Calculated properties

formula  space group  case  functional  remark  result
(101)-oriented alpha-cristobalite SiO₂ with 4.9 Q3 Si-OH surface sites per nm²  -  band of the antisymmetric C-H stretch of CH2 bonded to C and O (3 modes per cell) at the reacting site after the step O-H* + Hf(OEt)4 → O-Hf(OEt)3* + EtOH, computational cell 1.6 nm² in area  DFT (PBEsol)  the product may have lower forms  ⟨d⟩ of the stretching bonds 1.108 Å
HfO₂ (hafnium oxide)  #29  Zr atom occupying a Hf lattice site next to the O self-interstitial, charge +1, spin 1/2, about C1 symmetry, nucleus: Zr with 8 O at 2.05 to 2.30 Å, part of the defect, 2.2 Å from the atom with the most spin  PBEsol on HSE06 geometries  this charge is never the stable one; the electron may be partly the host's own; the isotropic part lacks core polarization  anisotropic component (A∥ − A_iso)/2 of the ⁹¹Zr hyperfine tensor 0.39 MHz